Calculated properties

* LaOsGeSi [P21/m]: r2SCAN meta-GGA magnitude of CQ(Os) 218 MHz, Os NQR frequency ν_NQR (highest line) 116 MHz
* Ba2Pt6ZnB [R-3m, No. 166]: r2SCAN meta-GGA magnitude of CQ(B) 0.052 MHz, B NQR frequency ν_NQR (highest line) 0.026 MHz
* Ni2AuAl [P4/mmm]: r2SCAN meta-GGA magnitude of CQ(Au) 20.1 MHz, Au NQR frequency ν_NQR (highest line) 10.0 MHz
* SrIrSi2 [Cmcm, No. 63]: r2SCAN meta-GGA magnitude of CQ(Ir) 250 MHz, Ir NQR frequency ν_NQR (highest line) 138 MHz
* TiMn3Ir2Al2 [P-4m2, No. 115]: r2SCAN meta-GGA magnitude of CQ(Ir) 154 MHz, Ir NQR frequency ν_NQR (highest line) 77.0 MHz
* Y5Ir2Bi [I4/mcm]: r2SCAN meta-GGA magnitude of CQ(Bi) 9.93 MHz, Bi NQR frequency ν_NQR (highest line) 1.65 MHz
* CsK4AuBi2 [P63/mmc]: r2SCAN+rVV10 magnitude of CQ(Au) 617 MHz, Au NQR frequency ν_NQR (highest line) 308 MHz
* SrPdPt2Ga4 [R-3m, No. 166]: r2SCAN meta-GGA magnitude of CQ(Pd) 4.67 MHz, Pd NQR frequency ν_NQR (highest line) 1.40 MHz, principal EFG component Vzz at the Pt site 3.43 ×10²¹ V/m², asymmetry parameter of the electric field gradient at Pt 0.00
* SrIrPtGa2 [P4/nmm, No. 129]: r2SCAN meta-GGA magnitude of CQ(Ir) 499 MHz, Ir NQR frequency ν_NQR (highest line) 249 MHz, principal EFG component Vzz at the Pt site -10.4 ×10²¹ V/m², asymmetry parameter of the electric field gradient at Pt 0.00
* Sr2Pd4AuSb3 [P-4m2, No. 115]: r2SCAN meta-GGA magnitude of CQ(Au) 174 MHz, Au NQR frequency ν_NQR (highest line) 86.9 MHz
* CsCeAuS3 [P21/m, No. 11]: r2SCAN+rVV10 magnitude of CQ(Au) 362 MHz, Au NQR frequency ν_NQR (highest line) 184 MHz
* Sr2Au2In [C2/c, No. 15]: r2SCAN meta-GGA magnitude of CQ(Au) 396 MHz, Au NQR frequency ν_NQR (highest line) 200 MHz